r2SCAN ΔSCF on r2SCAN+rVV10 geometries predicts that an O atom (bonded to Mo) of intact adsorbed MoO2Cl2 on bare AlN(10-10) (coverage 1.08 per nm²) (remark: not checked against measurements; partly dissociated, with a bond stretched by over 18%; at best metastable, as a reacted form is lower; less sure, as electrons probably drifted into a level that the hole pulls down) has an O 1s binding energy shift relative to O bonded to Mo in gas-phase MoO2Cl2 of -2.14 eV and an O 1s final-state shift (screening part only) vs. Mo-bonded O in MoO2Cl2(g) of -1.71 eV.